Calculated properties

[DFT (r2SCAN)] EuYCuSeS2 in Cmcm: electron band mass = 0.86 mₑ
[r²SCAN+U] VB2O4 in C2/c: electron band mass = 5.00 mₑ
[DFT (r2SCAN)] Li4OsO5 in I4/m: electron band mass = 4.40 mₑ
[r²SCAN+U+rVV10] Na6MnBr6Cl2 in Fm-3m: electron band mass = 3.90 mₑ
[r²SCAN+rVV10] LiPuCl6 in P-31m: electron band mass = 18.00 mₑ
[r²SCAN+U] Sr3ZnCoO6 in C2/c: electron band mass = 14.00 mₑ
[DFT (r2SCAN)] KMn(SeO4)2 in P-1: electron band mass = 25.00 mₑ
[DFT (r2SCAN)] RbPbNbO4 in P21/m: electron band mass = 0.95 mₑ
[r²SCAN+U] TiVO4 in C2/m: electron band mass = 10.00 mₑ
[r²SCAN+rVV10] Cs4Ta2S11 in Pca2_1: electron band mass = 2.60 mₑ
[DFT (r2SCAN)] PdIrVO6 in P-31c: electron band mass = 0.81 mₑ
[r²SCAN+U] CrP2O6 in C2/c: electron band mass = 2.70 mₑ